First-principles data

At the HSE level, near-interface V_O, SiO₂ on Si-strained Si₀.₅Ge₀.₅(001) (distance to interface 2 = 2.1 Å, in a-SiO₂, Si coordination number 2) (remark: one site in one model; one charge is only metastable; the defect moves or rebonds away from this site; this method missed its lab check; includes rebonding) shows a ΔQ between the relaxed geometries of charge states +2 and 0 of 14.5 amu^½ Å.
According to HSE, wurtzite-structure Al₀.₈₃Sc₀.₁₇N with 16.7% of its cation sites occupied by Y (cell and ions relaxed to zero stress, one Al₃₂Sc₈Y₈N₄₈ SQS cell, single ferroelectric domain) (remark: the same calculation in r2SCAN+rVV10 missed its lab check) has a piezoelectric strain constant d33 of 18.5 pm/V, a piezoelectric strain constant d31 of -7.2 pm/V, a piezoelectric strain constant d15 of -3.6 pm/V and a clamped-film piezoelectric coefficient d33,f along c of 10.27 pm/V.
According to ωB97M-V//r²SCAN+rVV10, HfCp(NMe2)3 adsorbed on bare bixbyite Y2O3(111) (molecularly adsorbed at 0.52 per nm²) (remark: not checked against measurements) has a binding energy to the surface (negative if bound) of -3.14 eV.
At the ωB97M-V/SMD//B3LYP-D4 level, aqueous-phase scission of the indium–nitrogen bond in In(OH)F(H₂O)-NHIn(OH)₂(H₂O) (a molecular model for InN) by HCl (microsolvated by 3 additional H2O, c(preassociated etchant) = 1 mol/L, entering ligand first adds to the metal center) (remark: this method missed its lab check; includes the metal's uptake of water; the metal may hold too few waters; forms with a further bridge, which can be much lower, were left out) shows a ΔG_RC relative to isolated reactants (T = 25 °C) of -82.8 kJ mol⁻¹, a G_rel of the 1st TS (forming In–Cl bond, 25 °C, zero at separated reactants) of -49.8 kJ mol⁻¹, a Gibbs free energy of the intermediate (bond intact, new non-water ligand on the metal) relative to the separated reactants at 25 °C of -98.5 kJ mol⁻¹, a G_rel(TS2) at 25 °C (In–N bond rupture, isolated reactants = 0) of -29.4 kJ mol⁻¹ and a Gibbs free energy of the product complex relative to the separated reactants at 25 °C of -86.6 kJ mol⁻¹.